Simulation summary

We ran ωB97X-D3(BJ) on the gas-phase HfCl4···SiH(CH3)3 adduct formed prior to ligand exchange to HfHCl3 and SiCl(CH3)3 (S = 0) and found that its r(Si–Cl) for the bond made in the reaction is 3.66 angstrom and its bond order (Mayer) of the Si–Cl bond formed on going from reactants to products is 0.00.
When the transition state of the gas-phase protolysis SiH2Cl2 + (CH3)3CNH2 → SiH2ClNHC(CH3)3 + HCl (singlet path) is calculated with ωB97X-D3(BJ), the breaking silicon–chlorine bond distance is 3.23 angstrom, the Mayer bond order of the breaking Si–Cl bond is 0.13, the breaking hydrogen–nitrogen bond distance is 1.21 angstrom, the Mayer bond order of the breaking H–N bond is 0.51, the interatomic distance R(Si-N) of the incipient bond is 1.79 angstrom and the Mayer bond order between the bond-forming Si and N atoms is 0.93.
We ran ωB97X-D3(BJ) on the gas-phase ligand exchange SiBr4 + AlCl3 → SiBr3Cl + AlBrCl2 and found that its Si-Cl bond length in the first product (bond formed by the reaction) is 2.02 angstrom, its Mayer bond order of the new Si-Cl bond in the first product is 1.26, its first product's Hirshfeld charge on silicon is 0.28 e, its distance between the newly bonded Al and Br atoms in the second product is 2.22 angstrom, its Mayer bond order of the second product's new aluminum–bromine bond is 1.27 and its Al Hirshfeld charge (product 2) is 0.51 e.
When the gas-phase ligand exchange SiH2I2 + SiH2Cl2 → SiH2ClI + SiH2ClI is calculated with ωB97X-D3(BJ), the length of the new silicon–chlorine bond in the reaction product is 2.04 angstrom, the BO_Mayer(Si–Cl) of the new bond in the product is 1.18, the length of the new silicon–iodine bond in the reaction product is 2.41 angstrom, the BO_Mayer(Si–I) of the new bond in the product is 1.18 and the Hirshfeld partial charge on Si in the reaction product is 0.30 e.
We ran ωB97X-D3(BJ) on the transition state of the gas-phase oxidative addition CuCl + SiH2Cl2 → Cu(SiH2Cl)Cl2 (triplet path) and found that its breaking silicon–chlorine bond distance is 2.15 angstrom, its Mayer bond order of the breaking Si–Cl bond is 0.88, its interatomic distance R(Cu-Si) of the incipient bond is 2.70 angstrom, its Mayer bond order between the bond-forming Cu and Si atoms is 0.43, its interatomic distance R(Cu-Cl) of the incipient bond is 2.42 angstrom and its Mayer bond order between the bond-forming Cu and Cl atoms is 0.40.
We ran ωB97X-D3(BJ) on a reaction intermediate of PtCl2(CO)2(g) + Si2H6(g) → Pt(SiH3)Cl(CO)2(g) + SiH3Cl(g) (S = 0, its only reacting bonds being the original Pt–Cl and the newly formed Pt–Si) and found that its r(Si–Cl) for the bond made in the reaction is 3.16 angstrom and its bond order (Mayer) of the Si–Cl bond formed on going from reactants to products is 0.10.
When the bimolecular gas-phase exchange SiH2Cl2 + AlH3 → SiH3Cl + AlH2Cl is calculated with ωB97X-D3(BJ), the r(Si–Cl) of the reacting bond in the first reactant is 2.04 angstrom, the Mayer bond order of the first reactant's reacting silicon–chlorine bond is 1.18, the Si Hirshfeld charge (first reactant) is 0.35 e, the R_Al–H (reacting bond in reactant 2) is 1.59 angstrom, the Mayer bond order (MBO) of the reactive Al–H bond in the second reactant is 0.95 and the Hirshfeld charge of the aluminum atom in the second reactant is 0.49 e.
When the transition state for HfCl4 + cyclo[OSiH2OSiH2] → Hf(OSiH2OSiH2Cl)Cl3 in the gas phase (singlet path; second reactant: a molecular model of a siloxane ring of two Si; surface modeled: silica) is calculated with ωB97X-D3(BJ), the interatomic distance R(Si-Cl) of the incipient bond is 2.28 angstrom and the Mayer bond order between the bond-forming Si and Cl atoms is 0.71.
When the intermediate in the aqueous cleavage of the Si-Cl bond of Si(SiH3)3-Cl (a cluster model of silicon after a halogen's etch) by F⁻ (4 further explicit waters, etchant at 1 mol/L, associative path; at this point: adduct) is calculated with B3LYP-D4/C-PCM, the silicon–chlorine separation along the bond to the leaving group is 2.733 angstrom, the Si-F bond length (entering group) is 1.722 angstrom and the angle of the new bond relative to the bond to the leaving group is 179 °.
We ran ωB97X-D3(BJ) on the gas-phase SiCl(CH3)3···BH3 adduct formed prior to ligand exchange to SiH(CH3)3 and BH2Cl (S = 0) and found that its r(Si–Cl) of the scissile bond is 2.12 angstrom, its Mayer bond order of the reaction's scissile Si–Cl bond is 0.92, its r(B–H) of the scissile bond is 1.20 angstrom, its Mayer bond order of the reaction's scissile B–H bond is 0.95, its r(Si–H) for the bond made in the reaction is 3.14 angstrom and its bond order (Mayer) of the Si–H bond formed on going from reactants to products is 0.00.
When the intermediate in the aqueous cleavage of the Si-Cl bond of SiCl(OH)2-Cl by HF2⁻ (3 further explicit waters, etchant at 1 mol/L, associative path; at this point: adduct) is calculated with B3LYP-D4/C-PCM, the silicon–chlorine separation along the bond to the leaving group is 2.331 angstrom, the Si-F bond length (entering group) is 1.624 angstrom and the angle of the new bond relative to the bond to the leaving group is 87 °.
When the gas-phase oxidative addition of SiH2Cl2 to Co(CO)3 to form Co(SiH2Cl)Cl(CO)3 is calculated with ωB97X-D3(BJ), the Si–Cl distance in the product (broken bond) is 2.56 angstrom, the MBO(Si···Cl) for the cleaved bond in the product is 0.35, the length of the new cobalt–silicon bond in the reaction product is 2.28 angstrom, the BO_Mayer(Co–Si) of the new bond in the product is 0.74, the length of the new cobalt–chlorine bond in the reaction product is 2.20 angstrom and the BO_Mayer(Co–Cl) of the new bond in the product is 0.76.
We ran PBE0-D3(BJ) on gaseous SiCl2(NCMe) (NCMe: acetonitrile) and found that its distance from the central Si to the ligand Cl atom is 2.131 angstrom, its distance from the central Si to the ligand N atom is 1.999 angstrom, its intrinsic atomic orbital (IAO) charge of the central Si atom is 0.52 e and its net atomic charge of the central silicon atom by Bader partitioning is 1.57 e.
When the reactant-side complex on the gas-phase pathway from WCl5 + cyclo[CH2SiH2CH2SiH2] to W(CH2SiH2CH2SiH2Cl)Cl4 (doublet; second reactant: a molecular model of a carbosilane ring of two Si; surface modeled: a low-k organosilicate) is calculated with ωB97X-D3(BJ), the r(Si–Cl) for the bond made in the reaction is 3.42 angstrom and the bond order (Mayer) of the Si–Cl bond formed on going from reactants to products is 0.02.
We ran ωB97X-D3(BJ) on the gas-phase ligand exchange SiHCl3 + AlCl3 → SiCl4 + AlHCl2 and found that its Si-Cl bond length in the first product (bond formed by the reaction) is 2.02 angstrom, its Mayer bond order of the new Si-Cl bond in the first product is 1.25, its first product's Hirshfeld charge on silicon is 0.34 e, its distance between the newly bonded Al and H atoms in the second product is 1.56 angstrom, its Mayer bond order of the second product's new aluminum–hydrogen bond is 0.96 and its Al Hirshfeld charge (product 2) is 0.54 e.
When Si(SiH3)3-Cl in aqueous solution (before reaction begins at the bond denoted by the dash) is calculated with B3LYP-D4/C-PCM, the silicon–chlorine separation along the bond to the leaving group is 2.128 angstrom.
We ran ωB97X-D3(BJ) on the first-order saddle point along the gas-phase abstraction path from SiCl4 + CH3 to SiCl3 + CH3Cl (doublet pathway) and found that its breaking silicon–chlorine bond distance is 2.39 angstrom, its Mayer bond order of the breaking Si–Cl bond is 0.70, its interatomic distance R(C-Cl) of the incipient bond is 1.95 angstrom and its Mayer bond order between the bond-forming C and Cl atoms is 0.65.
We ran ωB97X-D3(BJ) on the transition state of the gas-phase protolysis SiCl4 + H2O → SiCl3OH + HCl (singlet path) and found that its breaking silicon–chlorine bond distance is 2.52 angstrom, its Mayer bond order of the breaking Si–Cl bond is 0.57, its breaking hydrogen–oxygen bond distance is 1.10 angstrom, its Mayer bond order of the breaking H–O bond is 0.56, its interatomic distance R(Si-O) of the incipient bond is 1.76 angstrom and its Mayer bond order between the bond-forming Si and O atoms is 0.90.
We ran PBE0-D3(BJ) on gaseous SiCl(NMe2)3 and found that its distance from the central Si to the ligand Cl atom is 2.093 angstrom, its distance from the central Si to the ligand N atom is 1.700 angstrom, its intrinsic atomic orbital (IAO) charge of the central Si atom is 1.41 e and its net atomic charge of the central silicon atom by Bader partitioning is 3.11 e.
We ran ωB97X-D3(BJ) on the gas-phase oxidative addition of SiH2Cl2 to Rh(CH2CHCH2)(CO)2 to form Rh(CH2CHCH2)(SiH2Cl)Cl(CO)2 (remark: a species has a lower, rearranged form) and found that its Si–Cl distance in the product (broken bond) is 2.74 angstrom, its MBO(Si···Cl) for the cleaved bond in the product is 0.18, its length of the new rhodium–silicon bond in the reaction product is 2.33 angstrom, its BO_Mayer(Rh–Si) of the new bond in the product is 0.80, its length of the new rhodium–chlorine bond in the reaction product is 2.38 angstrom and its BO_Mayer(Rh–Cl) of the new bond in the product is 0.80.
When the transition state for the oxidative addition reaction Ni(CO)3 + SiH2Cl2 → Ni(SiH2Cl)Cl(CO)3 in the gas phase (on the singlet surface) is calculated with ωB97X-D3(BJ), the breaking silicon–chlorine bond distance is 3.74 angstrom, the Mayer bond order of the breaking Si–Cl bond is 0.03, the interatomic distance R(Ni-Si) of the incipient bond is 2.29 angstrom, the Mayer bond order between the bond-forming Ni and Si atoms is 0.77, the interatomic distance R(Ni-Cl) of the incipient bond is 2.29 angstrom and the Mayer bond order between the bond-forming Ni and Cl atoms is 0.75.
When gaseous SiCl2(AsH3)⁺ (doublet, cation of: (arsine)dichlorosilicon) is calculated with ωB97X-D3(BJ), the central atom–ligand distance d(Si–Cl) is 2.005 angstrom, the d(Si–As) is 2.406 angstrom, the θ_As-Si-Cl is 103 ° and the θ(Cl–Si–Cl) is 115 °.
When an intermediate complex in the ligand exchange SiCl4 + AlH3 → SiHCl3 + AlH2Cl in the gas phase (singlet state, old and new bonds both present) is calculated with ωB97X-D3(BJ), the r(Si–Cl) of the scissile bond is 2.20 angstrom, the Mayer bond order of the reaction's scissile Si–Cl bond is 0.80, the r(Al–H) of the scissile bond is 1.67 angstrom, the Mayer bond order of the reaction's scissile Al–H bond is 0.46, the r(Si–H) for the bond made in the reaction is 1.68 angstrom and the bond order (Mayer) of the Si–H bond formed on going from reactants to products is 0.47.
When the gas-phase ligand exchange SiF4 + Al(CH3)2Cl → SiClF3 + Al(CH3)2F is calculated with ωB97X-D3(BJ), the Si-Cl bond length in the first product (bond formed by the reaction) is 2.00 angstrom, the Mayer bond order of the new Si-Cl bond in the first product is 1.28, the first product's Hirshfeld charge on silicon is 0.59 e, the distance between the newly bonded Al and F atoms in the second product is 1.67 angstrom, the Mayer bond order of the second product's new aluminum–fluorine bond is 1.06 and the Al Hirshfeld charge (product 2) is 0.65 e.